Calculated properties

Compound; Space group; System; Theory; Remark; Result
CdHg4Te5; I-4m2; -1.5% biaxial strain in the (100) plane; PET-OMat-S+D3(BJ) (machine-learned potential); -; "strain energy Es 3.276 meV atom⁻¹; mean biaxial stress (tension positive) -0.983 GPa"
In3P2As; Cm; -3% biaxial strain in the (001) plane; PBE; -; "strain energy Es 18.34 meV atom⁻¹; mean biaxial stress (tension positive) -3.602 GPa"
MgZnSe2; P3m1; +1.6% biaxial strain in the (0001) plane; PBE; -; "strain energy Es 3.467 meV atom⁻¹; mean biaxial stress (tension positive) 1.419 GPa"
Sn5Ge11; Pmm2; +0.75% biaxial strain in the (010) plane; GFN1-xTB (tight binding); -; "strain energy Es 1.023 meV atom⁻¹; mean biaxial stress (tension positive) 0.775 GPa"
B6N5P; Cm; -4.5% biaxial strain in the (001) plane, other dimensions held; rev-vdW-DF2; doubtful; strain energy Es 61.48 meV atom⁻¹
tsumoite (bismuth monotelluride); -; +3% shear strain between [0001] and [1-100]; PBE+D4; -; "strain energy Es 3.821 meV atom⁻¹; shear stress 1.232 GPa"
CdHgSeTe; Pmm2; +1.8% shear strain between [001] and [010]; LDA; -; "strain energy Es 0.621 meV atom⁻¹; shear stress 0.364 GPa"
α-germanium(II) telluride; R3m; -0.8% biaxial strain in the (10-10) plane; PBE; -; "strain energy Es 0.689 meV atom⁻¹; mean biaxial stress (tension positive) -0.482 GPa"
anatase TiO2; I41/amd; +1% biaxial strain in the (110) plane, other dimensions held; GFN1-xTB (tight binding); -; "strain energy Es 1.822 meV atom⁻¹; mean biaxial stress (tension positive) 2.797 GPa"
monoclinic zirconium(IV) oxide; P21/c; +1.6% biaxial strain in the (010) plane, other dimensions held; rigid-ion Morse (force field); -; "strain energy Es 6.762 meV atom⁻¹; mean biaxial stress (tension positive) 5.631 GPa"
SnZnSi2O6; C2/c; +2.25% biaxial strain in the (100) plane; CHGNet 0.3.0 (machine-learned potential); -; "strain energy Es 3.403 meV atom⁻¹; mean biaxial stress (tension positive) 1.704 GPa"
rocksalt lithium chloride; -; -1% uniaxial strain along [111]; PBE; -; "strain energy Es 0.325 meV atom⁻¹; uniaxial tensile stress (negative in compression) -0.607 GPa"
trigonal tellurium; P3121; +2% uniaxial strain along [1-100], other dimensions held; r²SCAN+D4; -; "strain energy Es 1.078 meV atom⁻¹; uniaxial tensile stress (negative in compression) 0.471 GPa"
TiMoN; I-4m2; +0.8% biaxial strain in the (001) plane; PET-OMat-S (machine-learned potential); -; "strain energy Es 1.542 meV atom⁻¹; mean biaxial stress (tension positive) 2.392 GPa"
NbMoCo4; F-43m; -3.6% biaxial strain in the (001) plane, other dimensions held; SevenNet-0 (machine-learned potential); -; "strain energy Es 53.47 meV atom⁻¹; mean biaxial stress (tension positive) -21.16 GPa"
Pb4SnSe4Te; R3m; -2.25% biaxial strain in the (0001) plane; rev-vdW-DF2; -; "strain energy Es 6.771 meV atom⁻¹; mean biaxial stress (tension positive) -1.620 GPa"